According to r2SCAN, a substitutional C impurity at the As site in AlAs (charge -1) has a distance from C to Al (the 4 nearest Al) of 2.02 Å and a stretching force constant between C and Al (the 4 nearest Al) of 7.0 eV/Å².